Calculated properties

DFT (PBEsol) run on Hf2 Ni4 Si4 Zr1 (#12), neutral missing Si atom (6-fold site), pure-element reservoirs, 33-atom supercell (remark: doubtful: a label or description may not fit the structure that was computed) finished: defect formation energy = 3.7 eV
hybrid DFT (HSE06) run on Al2 As7 Ga2 In3 (#1), neutral missing In atom (site 1 of 3), pure-element reservoirs, 28-atom supercell (remark: doubtful: it includes the strain energy of another functional's geometry) finished: defect formation energy = 4.2 eV
SevenNet-l3i5 (machine-learned potential) run on Y5SbBi4 (Immm), neutral Bi vacancy (site 1 of 2), 30-atom cell, from the pure elements finished: defect formation energy = 2.5 eV
r2SCAN+D3(BJ) run on Bi4 In1 Se7 (#164), neutral missing Se atom (site 3 of 4), pure-element reservoirs, 36-atom supercell finished: defect formation energy = 1.9 eV